r2SCAN gives TiRu5Ga4 (space group P4/mmm, #123) a formation energy from the elements of -0.46 eV atom⁻¹.
r2SCAN+rVV10 gives Rb3Ce2ThSe6 (space group C2/m, #12) a formation energy from the elements of -1.94 eV atom⁻¹.
r2SCAN+rVV10 gives Tl2AcPuS4 (space group P2/m) a formation energy from the elements of -1.60 eV atom⁻¹.
r2SCAN+rVV10 predicts that C4H4BaO6 (space group P2_1/c, #14) has a formation energy from the elements of -1.27 eV atom⁻¹.
r2SCAN predicts that Cs3K2PuF9 (space group P-3m1, #164) has a formation energy from the elements of -3.27 eV atom⁻¹.
r2SCAN predicts that ZrCuGe (space group P4/nmm, #129) has a formation energy from the elements of -0.64 eV atom⁻¹.
r2SCAN gives Y2ZrZn (space group P4/mmm, #123) a formation energy from the elements of -0.12 eV atom⁻¹.
r2SCAN+U predicts that CuWO4 (space group P21/c) has a formation energy from the elements of -1.66 eV atom⁻¹. Measurements on CuWO4 (P-1) find a formation enthalpy of -1105 kJ/mol (298 K).
r2SCAN+rVV10 predicts that Ba3TaP3O (space group Pnma, #62) has a formation energy from the elements of -1.71 eV atom⁻¹.
r2SCAN+rVV10 predicts that CsK(SH)2 (space group Pm, #6) has a formation energy from the elements of -0.90 eV atom⁻¹.
r2SCAN gives LaRu2AsP (space group I4mm) a formation energy from the elements of -1.01 eV atom⁻¹.
r2SCAN predicts that Mg3RhAu2In3 (space group P-62m, #189) has a formation energy from the elements of -0.47 eV atom⁻¹.
r2SCAN+rVV10 predicts that Cs2IrBr6 (space group Fm-3m, #225) has a formation energy from the elements of -1.17 eV atom⁻¹.
r2SCAN gives PrO (space group Fm-3m, #225) a formation energy from the elements of -2.90 eV atom⁻¹.
r2SCAN predicts that Pb2CuNpO6 (space group C2/m) has a formation energy from the elements of -1.86 eV atom⁻¹.
r2SCAN predicts that SrCa2RhIn (space group P4/mmm, #123) has a formation energy from the elements of -0.36 eV atom⁻¹.